According to DFT (r2SCAN), LiTi3O5 in Cm has a ρ of 4.42 g/cm3, an atomisation energy per atom of 6.33 eV per atom and a DOS at the Fermi level of 0.259 per eV per atom.

According to DFT (r2SCAN), CaPd6B3 in P-6m2 has an E_f of -0.3 eV per atom.

According to r²SCAN+U, the chromium fluoride CrF2 in I4/mcm, tetragonal has a maximum atomic magnetic moment μ_max of 2.88 μ_B, a J_s of 0.00 T and a ferromagnetic stabilization energy relative to the lowest competing magnetic order of -130.1 meV per magnetic atom. When CrF2 (P21/c) is measured, the ordered moment is 3.96 μB (for Cr, 4.2 K).

According to DFT (r2SCAN), LiPF6 in P-31c has a total magnetic moment per atom of 0.0 μ_B/atom.

At the DFT (r2SCAN) level, the rubidium potassium tantalum selenide Rb2KTaSe4 in I-42m, tetragonal shows a calculated minimum direct band gap of 2.40 eV.

According to r²SCAN+rVV10, Gd5CuBi3 intermetallic in P6_3/mcm, hexagonal has a maximum atomic magnetic moment μ_max of 7.64 μ_B, a J_s of 1.90 T, an abs(P(E_F)) of 64 % and a ferromagnetic stabilization energy relative to the lowest competing magnetic order of 88 meV per magnetic atom.

According to r²SCAN+rVV10, the vanadium fluoride V5F12 in P-1, triclinic has a ferromagnetic stabilization energy relative to the lowest competing magnetic order of 17 meV per magnetic atom.

At the HSE06+D3 level, the lithium gold bromide LiAuBr4 in C2/c, monoclinic shows an E_f of -0.7 eV per atom.

According to r²SCAN+rVV10, Al(SeO3)Br·6H2O in R3 has a decomposition energy ΔE_d (compound minus competing phases) of 23 meV/atom.

According to DFT (r2SCAN), the rubidium silver gold carbide Rb2AgAuC4 in I4/mmm, tetragonal has an ε_∞ (r2SCAN) of 3.40.

According to hybrid DFT (HSE06), the lanthanum tin sulfide La2SnS5 in Pbam, orthorhombic has a calculated minimum direct band gap of 0.73 eV.

At the DFT (r2SCAN) level, the tantalum oxide Ta2O5 in I-4m2, tetragonal shows an ε_∞ (r2SCAN) of 4.68. In experiments on Ta2O5 (phase not stated), the electronic permittivity is 4.8.

At the r²SCAN+rVV10 level, RuOCl3 in P4_2/mnm, tetragonal shows an E_f of -0.8 eV per atom.

According to r²SCAN+rVV10, K2PtS2 in Immm has a total magnetic moment per atom of 0.0 μ_B/atom.

According to hybrid DFT (HSE06), RbXeF5 in Cmcm, orthorhombic has a calculated minimum direct band gap of 5.46 eV.

According to DFT (r2SCAN), the titanium iron osmium silicide TiFeOsSi in F-43m, cubic has an E_f of -0.6 eV per atom.